Computed values

PET-OMAD-S (machine-learned potential) gives ordered In0.75Ga0.25Sb (space group P-43m) an enthalpy of formation of -0.1 eV atom⁻¹.

PBEsol+D3(BJ) gives the (010) surface of Cu2GeSe3 (space group Cc) (6.0 Å film) a vacuum work function of 5.3 eV.